Simulation summary

Within PBEsol on HSE06 geometries, an N dangling bond (backed by two Si) (charge 0; spin moment 1 μB; 0.2 Å into the Si from the interface; nearest its centre are N at 0.0 Å, Si at 1.7 Å and Si at 1.7 Å) in a stack of nitrogen-containing SiO₂ on the (110) surface of silicon (remark: atoms' shifts narrowly missed their lab check; one small model of the interface; the defect has rebonded away from its first site) is found to have a defect-induced initial-state Si 2p CLS of a single atom at 3.9 Å from the centre of the defect of -0.09 eV, a defect-induced initial-state O 1s CLS of a single atom at 3.9 Å from the centre of the defect of -0.30 eV, an initial-state ΔBE(Si 2p) due to the defect (single atom, lower ΔBE of 2 site types 4.0 Å from defect center) of 0.00 eV and an initial-state contribution to the defect-induced Si 2p binding-energy shift ΔEB of an individual atom 4.0 Å from the defect center (algebraically higher of 2 distinct shifts at that distance) of 0.07 eV.